Computed values

Si(111) surface with every top-layer atom capped by a single Cl, recoil ejection of Cl from the surface, recoil of the topmost Cl atom (1 Cl-Si bond to the surface) at 50° to the outward normal, random open azimuth, 1.15 nm² supercell at 0 K
functional: r2SCAN meta-GGA
initial length of the Cl–Si bond to the surface: 2.06 Å
pre-kick Bader charge of the kicked Cl: -0.72 e

a-InGaO (In:Ga = 1:1), Ga atom (bonded to 4 O; to 5 O without the defect; 2.36 Å from the defect) at an O vacancy (charge 0; the missing O was bonded to 2 In and 2 Ga; nearest metals In at 2.0 Å, Ga at 2.0 Å, Ga at 2.4 Å, In at 2.9 Å and In at 3.4 Å)
functional: r2SCAN meta-GGA
remark: not checked against measurements; a learned potential made the glass; with the core hole its sign may differ
initial-state Ga 1s core-level shift (CLS) from the mean Ga binding energy in the defect-free film: 0.24 eV
initial-state chemical shift of the Ga 1s XPS binding energy from the same atom's defect-free value: 0.38 eV

bare Cu(110) surface, reaction SiH4 → SiH3* + H* (dissociative adsorption), surface supercell of 1.08 nm²
functional: r2SCAN+rVV10
ZPE(TS) − ZPE(adsorbed state): -0.04 eV
difference in zero-point energy between the transition state and the separated reactants: -0.04 eV
zero-point vibrational energy (ZPVE) correction to the adsorption energy of the reactant before it reacts: 0.00 eV
zero-point correction to ΔE_rxn, from the separated reactants to the product: -0.02 eV

O₂ as a molecular interstitial in an amorphous oxide with cation composition Ga:Zn = 5:1, adjacent to a void, where the charge 0 state is a triplet O₂ molecule with no metal bound to either O, Fermi energy at the conduction band edge, relative to gaseous O₂
functional: HSE06 (relaxed in HSE06)
remark: a learned potential made the glass; not checked against measurements, and a related check on crystals missed; without dispersion; one site in one model
ΔE_f (charge 0): 0.97 eV
ΔE_f (charge -1): -0.57 eV
ΔE_f (charge -2): -1.44 eV

β-carborundum, platinum replacing silicon, ground-state configuration in each charge state
functional: r2SCAN meta-GGA
remark: the spin is unsure; not checked against measurements
E(-1/0) - E_VBM: 1.42 eV
shift per unit pressure of the (0/-1) defect level measured from the valence band edge, E_T − E_V: 5 meV/GPa
pressure coefficient of the (0/-1) transition level relative to the conduction band, as depth below the CBM: -8 meV/GPa

Be-doped GaAlAs₂ (P-4m2, 6.25% of Al sites substituted, 6.8×10²⁰ cm⁻³), ordered alloy, periodically repeated neutral dopants, lattice constants fixed at the undoped r2SCAN values, no SOC
functional: TASK on r2SCAN geometries
remark: not checked against measurements
valence-band shift ΔE_v relative to the undoped crystal, aligned at the host cores: 0.086 eV
spectral weight P_Km(k) of the valence band edge state: 99 %
percentage contribution of beryllium to the valence band maximum (VBM): 0.6 %
ΔE_C on doping (host-core aligned): 0.045 eV
band-unfolding weight of the CBM state: 100 %
Be contribution to the conduction band minimum: 0.3 %

nickel monosilicide (Pnma, orthorhombic), lanthanum replacing nickel
functional: optB86b-vdW on r2SCAN geometries
remark: not checked against measurements
La impurity formation energy, referenced to bulk La and bulk Ni: 4.55 eV

Ru(0001), with a quarter layer of O in hcp hollows (2×2), band of the antisymmetric C-H stretch of CH3 bonded to Si (6 modes per cell) at the reacting site after the step SiMe3(NMe2) → SiMe3* + NMe2*, 1.0 nm² cell
functional: DFT (PBEsol)
remark: not checked against measurements; the product may have lower forms
IR intensity per cell with the field normal to the surface: 8.9 km/mol

boron nitride (F4̄3m, cubic), titanium interstitial, neutral charge state
functional: r2SCAN + T-matrix and Boltzmann transport
remark: this method missed its lab check
number density of defects degrading the 300 K lattice thermal conductivity by 10%: 2.6e+18 cm^-3
number density of defects degrading the 300 K lattice thermal conductivity by 50%: 3.7e+19 cm^-3

baddeleyite (zirconium oxide), fluorine replacing oxygen paired with gallium replacing zirconium, charge +1, spin 1/2, on the O site with 3 Zr at a mean 2.09 Å, about C1 symmetry, nucleus: Zr with 7 O at 2.03 to 2.30 Å, 2.3 Å from the atom with the most spin
functional: HSE06 hybrid DFT
remark: a lower, rearranged state exists; the isotropic part is numerically unsure by about 3 MHz; the isotropic part lacks core polarization
smallest-magnitude principal value of the ⁹¹Zr hyperfine tensor: 7.52 MHz
⁹¹Zr hyperfine interaction tensor eigenvalue of second-largest magnitude: 8.15 MHz
⁹¹Zr principal hyperfine coupling constant of largest magnitude: 9.40 MHz

gas-phase dissociative ionization e⁻ + YEt2(NH2) → YEt2⁺ + NH2 + 2 e⁻
functional: CCSD(T)//ωB97X-D3(BJ)
remark: not checked against measurements
thermochemical reaction threshold ΔE(0 K): 9.48 eV

pre-reaction complex of the gas-phase oxidative addition CuI + CH₃CH₂I → Cu(C₂H₅)I₂, spin singlet
functional: r2SCAN-D4//ωB97X-D3(BJ)
remark: not checked against measurements
enthalpy relative to the separated reactants at 298 K: -128.7 kJ mol⁻¹

amorphous Ta2O5 with 4.7 OH per nm², N atom (in C6H16HfN2; bonded to 2 C and Hf; one of 2 alike) of the adsorbed product of the step O-H* + O-Hf(NEtMe)3* → (O)2Hf(NEtMe)2* + HNEtMe (earlier: Hf(NEtMe)4 binds at O-H and loses NEtMe as HNEtMe), coverage 0.79 per nm²
functional: r2SCAN ΔSCF on r2SCAN+rVV10 geometries
remark: not checked against measurements; one small patch, and a learned potential made the glass; the surface is metastable, as it has a lower form; the product may have lower forms
XPS chemical shift of N 1s referenced to N bonded to 2 C and one Hf in TEMAHf vapor: -0.33 eV
N 1s initial-state shift vs. N bonded to 2 C and Hf in TEMAHf vapor: 0.38 eV
N 1s final-state shift vs. N bonded to 2 C and Hf in TEMAHf vapor: -0.71 eV

V2N (P-31m), interstitial F, under 1 bar of F2, if no compound forms
functional: PBEsol on rescaled r2SCAN geometries
remark: not checked against measurements
log10 of the equilibrium concentration of dissolved F in atoms per host atom at 100 °C: -4.4
log10 of the equilibrium concentration of dissolved F in atoms per host atom at 400 °C: -4.7
log10 of the equilibrium concentration of dissolved F in atoms per host atom at 800 °C: -4.7

the gas-phase protolysis TaH3Cp2 + PH3 → TaH3(PH2)Cp + CpH
functional: ωB97X-D3(BJ)
298 K reaction entropy at 1 bar: 48.9 J/(mol K)
zero-point energy difference (products minus reactants): -0.2 kJ mol⁻¹

gas-phase dissociative electron attachment e⁻ + AlMe2(iPr-amd) → AlMe(iPr-amd)⁻ + CH3, iPr-amd: N,N'-diisopropylacetamidinato
functional: PBE0-D3(BJ)//ωB97X-D3(BJ)
remark: not checked against measurements
thermochemical reaction threshold ΔE(0 K): 3.22 eV